Computed values

Within PBE, CuO (space group P4$_2$/mmc) (under +3% shear between [110] and [001]) is found to have a nearest-neighbor distance averaged over all atoms of 1.954 angstrom, a minimum first-shell distance around Cu of 1.954 angstrom and a distance from copper to the furthest atom in its first coordination sphere of 1.962 angstrom.
TiSi$_3$O$_8$ (space group Immm) (fixed SnSi$_3$O$_8$ cell) was studied in PBE, where its nearest-neighbor distance averaged over all atoms equals 1.825 angstrom and its avg. NN distance at the Ti site (6 neighbors) equals 1.966 angstrom.
Au3Cu4 (space group Imm2) (+2% biaxial strain in the (001) plane, other dimensions held) was studied in PBEsol, where its nearest-neighbor distance averaged over all atoms equals 2.611 angstrom, its minimum first-shell distance around Cu equals 2.488 angstrom and its distance from copper to the furthest atom in its first coordination sphere equals 2.909 angstrom.
A sheet of GeSb2SeTe3 (+2.4% biaxial strain in its plane) was studied in PBEsol, where its nearest-neighbor distance averaged over all atoms equals 2.934 angstrom, its thickness t measured between outermost atomic centres equals 10.37 angstrom, its minimum first-shell distance around Se equals 2.999 angstrom and its distance from selenium to the furthest atom in its first coordination sphere equals 3.000 angstrom.
Within PBEsol, NiTiSi$_4$ (space group P4/mmm) (fixed CoNiSi$_4$ cell) is found to have a nearest-neighbor distance averaged over all atoms of 2.256 angstrom and an avg. NN distance at the Ti site (8 neighbors) of 2.396 angstrom.
Within PBE, Cs3RbPt2Cl12 (space group P-4m2) (+4.5% shear strain between [001] and [100]) is found to have a nearest-neighbor distance averaged over all atoms of 2.642 angstrom, a minimum first-shell distance around Pt of 2.350 angstrom and a distance from platinum to the furthest atom in its first coordination sphere of 2.355 angstrom.
CdKF$_3$ (space group P4/mmm) (fixed KCoF$_3$ cell) was studied in PBE, where its nearest-neighbor distance averaged over all atoms equals 2.214 angstrom and its avg. NN distance at the Cd site (6 neighbors) equals 2.049 angstrom.
2H-SnS$_2$ (-3.6% strain along [1-100], no Poisson relaxation) was studied in PBE+D3(BJ), where its nearest-neighbor distance averaged over all atoms equals 2.540 angstrom, its minimum first-shell distance around Sn equals 2.540 angstrom and its distance from tin to the furthest atom in its first coordination sphere equals 2.577 angstrom.